DFT results

[revTPSS] Pb2Sn3O8 (C2/m): heat of formation = -1.6 eV per atom
[r²SCAN+D3(BJ)] C14H8N2 (P21), at 1.5 GPa (remark: doubtful: this method may have relaxed the cell to another structure than the given one; without LO-TO splitting): ω_max(Γ) = 3256 cm⁻¹
[hybrid DFT (HSE06)] Ta5Se4 (I4/m): cell volume per atom = 18 Å³/atom
[vdW-DF-cx] Nb5Te2 (I4/mmm), -2% biaxial strain in the (001) plane: DOS near E_F (about ±0.2 eV) = 0.853 states/eV per atom